Task: estimate the DFT-r2SCAN result for Cu₂Si₅ [No. 166] (without spin polarization).
Answer: density 3.62 g cm⁻³, energy of cohesion 4.42 eV/atom and N(E_F) 0.104 per eV per atom

Task: estimate the DFT-r2SCAN result for ScW₂N₅ [No. 14].
Answer: density 7.78 g cm⁻³, E_compound − E_competing phases 49 meV per atom and energy of cohesion 6.34 eV/atom

Task: estimate the DFT-r2SCAN result for Li₃Ni₂N₂ [No. 25].
Answer: density 3.27 g cm⁻³, E_compound − E_competing phases 57 meV per atom, energy of cohesion 3.70 eV/atom and N(E_F) 0.27 per eV per atom

Q: What does DFT-r2SCAN give for Sr2GeO3 [P-3]?
A: The density is 4.89 g cm⁻³ and the energy of cohesion is 5.21 eV/atom.

Q: What does DFT-r2SCAN give for SrMg2N2 [P-3m1] (no spin)?
A: The density is 3.80 g cm⁻³ and the energy of cohesion is 3.83 eV/atom.

Q: What does DFT-r2SCAN give for Ge₃O₅ [No. 61]?
A: The density is 5.60 g cm⁻³, the E_compound − E_competing phases is 30 meV per atom and the energy of cohesion is 4.90 eV/atom.

Task: estimate the DFT-r2SCAN result for Si2O3F2 [P6mm].
Answer: density 2.03 g cm⁻³, E_compound − E_competing phases 33 meV per atom and energy of cohesion 5.93 eV/atom

Task: estimate the DFT-r2SCAN result for MgFe₃Ni₃P₄ [No. 187].
Answer: density 6.24 g cm⁻³, E_compound − E_competing phases 16 meV per atom, energy of cohesion 4.42 eV/atom and N(E_F) 0.57 per eV per atom

Task: estimate the r2SCAN+U result for BaCo₂O₃ [No. 36].
Answer: density 5.60 g cm⁻³ and E_compound − E_competing phases 12 meV per atom

Q: What does DFT-r2SCAN give for Sr₃HfO₅ [No. 26]?
A: The density is 6.00 g cm⁻³, the E_compound − E_competing phases is 59 meV per atom and the energy of cohesion is 6.18 eV/atom.

Q: What does DFT-r2SCAN give for PbRhO₃ [No. 227]?
A: The density is 9.07 g cm⁻³, the E_compound − E_competing phases is 89 meV per atom, the energy of cohesion is 4.33 eV/atom and the N(E_F) is 0.53 per eV per atom.

Q: What does r2SCAN+rVV10 give for In2Ge2S3 [P3m1]?
A: The density is 4.72 g cm⁻³ and the energy of cohesion is 3.75 eV/atom.